DFT results

At the DFT (r2SCAN) level, monoclinic Cu<sub>2</sub>CaSr<sub>3</sub> in Pm, #6 shows an energy of formation of -0.03 eV per atom.
According to DD-RSH-CAM with spin-orbit coupling, cubic PbCsBr<sub>3</sub> in Pm-3m, #221 has a calculated band gap of 1.51 eV.
According to DFT-PBE, orthorhombic OsReHo<sub>2</sub>B<sub>4</sub> in Pmn2<sub>1</sub>, #31 (remark: 4f moments left out) has a net moment of 0.00 μB per atom.
At the r2SCAN+rVV10 level, LiLuSiSe4 in Pmn21 shows an energy of formation of -1.10 eV per atom.
According to hybrid DFT (HSE06), orthorhombic Cu<sub>2</sub>YNaO<sub>4</sub> in Cmmm, #65 has a calculated band gap of 2.46 eV.
According to r2SCAN+rVV10, tetragonal YLuTl<sub>2</sub>Te<sub>4</sub> in I-42m, #121 has an energy of formation of -0.98 eV per atom.
According to r2SCAN+rVV10, CsMnPO4 in Pna21 has an energy of formation of -2.43 eV per atom.
According to r2SCANh, triclinic Be<sub>2</sub>ZnMg<sub>2</sub>Se<sub>5</sub> in P1, #1 has a calculated least direct gap of 3.92 eV, a density of 4.06 g/cm³ and an energy above competing phases of 40 meV/atom.
At the DFT (r2SCAN) level, Ba4Ta2O9 in P63/m shows an energy of formation of -3.23 eV per atom.
At the DFT (r2SCAN) level, cubic Mn<sub>6</sub>CdO<sub>8</sub> in Fm-3m, #225 shows an energy of formation of -1.71 eV per atom.
According to r2SCAN+rVV10, tetragonal NpCl<sub>4</sub> in I4<sub>1</sub>/amd, #141 has a net moment of 0.60 μB per atom.
In experiments on ReNaO4 (I41/a), the density is 5.39 g/cm³. At the hybrid DFT (HSE06) level, orthorhombic ReNaO<sub>4</sub> in Cmcm, #63 shows a calculated least direct gap of 6.12 eV and a density of 4.36 g/cm³.